The point defect Bi_{V} in tetragonal zircon VBiO4 (No. 141) was studied in HSE06 (remark: further charges may be stable), where its transition level above valence band (+3/+2) equals 0.49 eV, its transition level below conduction band (+3/+2) equals 3.25 eV, its transition level above valence band (+2/+1) equals 0.70 eV, its transition level below conduction band (+2/+1) equals 3.04 eV, its transition level above valence band (+1/0) equals 0.87 eV and its transition level below conduction band (+1/0) equals 2.87 eV.
Within r²SCAN, the (100) facet of zirconium germanide Zr3Ge (No. 86) (outermost layer Zr, subsurface Ge and Zr) is found to have an outer atoms move out from slab middle (Zr) of -0.22 Å.
Within r²SCAN, the (111) facet of YCr2Al20 intermetallic (No. 227) (outermost layer Y, subsurface 3 Al) is found to have a work function of 3.56 eV.
Within r²SCAN with HSE06 band edges, Sb vacancy in Ba4RhSbO8 (Cmmm) (remark: further charges may be stable) is found to have a unpaired electrons (charge -1) of 4, a unpaired electrons (charge -2) of 3 and a unpaired electrons (charge -3) of 2.
The (001) surface of Sr2CdWO6 (P21/c) (ending in half a plane of Sr over O, from the bulk band edges) was studied in HSE06, where its electron affinity equals 0.22 eV.
Within r²SCAN, the (102) facet of LaPtGa2Al4 intermetallic (No. 123) (outermost layer Al, subsurface Ga) is found to have a tensile surface stress averaged over directions of 0.9 N/m.
Within r²SCAN with HSE06 band edges, the point defect Mn_{Ga} in Ga4SiO8 (No. 12) (atomic position 4i: 0.46, 0, 0.28) (remark: further charges may be stable) is found to have a unpaired electrons (charge +2) of 2, a unpaired electrons (charge +1) of 3, a unpaired electrons (charge 0) of 4 and a unpaired electrons (charge -1) of 5.
Within HSE06, double perovskite La2LiSbO6(011) (outermost layer half a plane of Li, subsurface O, from the bulk band edges) is found to have an electron affinity of 0.14 eV.
Within r²SCAN+rVV10, BiPCl (C2/m) is found to have an energy of formation of -0.55 eV/atom.
Ni on Ta's site in AlTaO4 (Pbcn) was studied in r²SCAN with HSE06 band edges (remark: further charges may be stable), where its transition level above valence band (+1/-1) equals 1.19 eV, its transition level below conduction band (+1/-1) equals 3.76 eV, its transition level above valence band (-1/-2) equals 1.73 eV, its transition level below conduction band (-1/-2) equals 3.23 eV, its transition level above valence band (-2/-3) equals 2.32 eV and its transition level below conduction band (-2/-3) equals 2.64 eV.
C migration by the interstitial mechanism in YOF (rhombohedral, charge +4) was studied in RPA+ on HSE06's orbitals (remark: In r2SCAN a form with the displaced host atom further from the guest, or the host further rearranged, lies up to 0.2 eV below the lowest compact form; In r2SCAN the search met a form with two or more host atoms on other elements' sites, 1.8 eV under the path's top; r2SCAN's value in the smaller cell, where this and the later corrections are taken, differs from the larger cell's by 0.26 eV; this method missed its lab check), where its migration barrier (within the (0 0 1) plane) equals 1.44 eV.
Within r²SCAN+rVV10 with HSE06 band edges, the point defect Se_{Sb} in orthorhombic BiSbSe3 is found to have an emission width at 300 K (hole capture at charge 0) of 0.32 eV.
Within r²SCAN+rVV10, a random alloy of Hg0.25Mn0.75Se (No. 216) is found to have a mean sizes of spin moments in atomic spheres (Mn) of 4.23 μB.
The (10-10) surface of ScAuAl (P-62c) (ending in Sc over Sc and 2 Au) was studied in r²SCAN, where its tensile surface stress averaged over directions equals 1.7 N/m.
zircon-type HoPO4(101) (outermost layer Ho, subsurface 2 O, from the bulk band edges) was studied in HSE06 (remark: 4f levels left out), where its electron affinity equals -1.69 eV.
A neutral Sn vacancy in Ba3Al2Sn2 (Immm) (Sn-rich) was studied in r²SCAN, where its defect formation energy equals 2.93 eV.
Within r²SCAN+rVV10 with HSE06 band edges, the point defect Va_{Ga} in barium gallium selenide BaGa2Se4 (No. 66) is found to have a zero phonon line (electron capture at charge 0) of 1.63 eV, a relaxation energy (electron capture at charge 0) of 0.38 eV, an emission peak if radiative (electron capture at charge 0) of 1.26 eV and an emission width at 300 K (electron capture at charge 0) of 0.33 eV.
Within HSE06, the point defect Va_{B} in Mg2B24C (No. 118) (atomic position 8i: 0.08, 0.33, 0.6) is found to have a transition level above valence band (-2/-3) of 3.10 eV and a transition level below conduction band (-2/-3) of 0.29 eV.
Na vacancy in K6Na3GaSb4 (P63/mmc) was studied in r²SCAN+rVV10 with HSE06 band edges (remark: further charges may be stable), where its transition level above valence band (0/-1) equals 0.47 eV and its transition level below conduction band (0/-1) equals 0.91 eV.
Cl on O's site next to Ga on Al's site in alpha-Al2O3 (R-3c) was studied in HSE06 (remark: some electrons of Ga_Al(-2) may be the host's own), where its binding energy (positive if they attract) (Cl_O(+1) + Ga_Al(-2) → Cl_O–Ga_Al(-1)) equals 1.92 eV.
Within r²SCAN, ordered Mg0.125Zn0.875O(10-10) (No. 156) (outermost layer Zn2O2, subsurface Zn2O2 and Zn2O2, from the bulk band edges) is found to have an electron affinity of 4.78 eV.
Within r²SCAN, the (10-14) facet of lithium rhodium fluoride LiRhF6 (No. 148) (outermost layer F, subsurface F) is found to have a surface energy of 0.21 J/m2.
Within HSE06, the (010) facet of yttrium copper oxide YCuO3 (No. 62) (outermost layer half a plane of Cu, subsurface O, from the bulk band edges) is found to have an ionization energy of 8.14 eV.
Within r²SCAN, the (010) facet of Y3Rh intermetallic (No. 62) (outermost layer Y, subsurface YRh) is found to have a surface energy of 1.04 J/m2.
The (10-17) surface of Bi2SnTe4 (R-3m) (ending in Te over Bi2SnTe2) was studied in r²SCAN+rVV10, where its outer atoms move out from slab middle (Te) equals -0.05 Å.
Within r²SCAN, the (11-20) facet of iridium selenide Ir3Se8 (No. 148) (outermost layer half a plane of IrSe2, subsurface Se) is found to have a tensile surface stress averaged over directions of 0.6 N/m.
The point defect Va_{Ba} in MgCa2BaSi2O8 (No. 147) was studied in DD-RSH-CAM (remark: further charges may be stable), where its transition level above valence band (+2/0) equals 1.67 eV, its transition level below conduction band (+2/0) equals 7.13 eV, its transition level above valence band (0/-1) equals 2.40 eV, its transition level below conduction band (0/-1) equals 6.40 eV, its transition level above valence band (-1/-2) equals 2.45 eV and its transition level below conduction band (-1/-2) equals 6.35 eV.
The (001) facet of dysprosium nickel antimonide DyNiSb2 (No. 129) (outermost layer half a plane of Sb, subsurface Dy) was studied in r²SCAN, where its surface energy equals 0.77 J/m2.
The point defect Va_{In} in Ruddlesden–Popper In2La2BaO7 was studied in r²SCAN with HSE06 band edges, where its zero phonon line (electron capture at charge 0) equals 2.76 eV and its relaxation energy (electron capture at charge 0) equals 3.15 eV.
The point defect N_{O} in barium gallium niobium oxide Ba2GaNbO6 (No. 225) was studied in DD-RSH-CAM, where its transition level above valence band (+1/0) equals 2.29 eV, its transition level below conduction band (+1/0) equals 3.54 eV, its transition level above valence band (0/-1) equals 2.39 eV and its transition level below conduction band (0/-1) equals 3.44 eV.
the copper chromium oxide CuCrO4 (No. 74) was studied in r²SCAN+rVV10, where its nearest neighbours (Cr–O) equals 1.59 Å and its nearest neighbours (Cu–O) equals 1.95 Å.
Within r²SCAN, the (010) facet of chromium iridium boride Cr2IrB2 (No. 58) (outermost layer B, subsurface Ir) is found to have a moment within spheres of topmost atoms (Cr) of 2.36 μB.